Calculated properties

Compound  Symmetry  System  Functional  Calculated E$_{gap}$ [eV]
Lu$_{2}$SiSe  R$\bar{3}$m, no. 166  keeping the Sc$_{2}$SiSe lattice  HSE06 hybrid DFT  0.0
Rh$_{4}$Ir  R$\bar{3}$m, no. 166  -  HSE06 hybrid DFT  0.0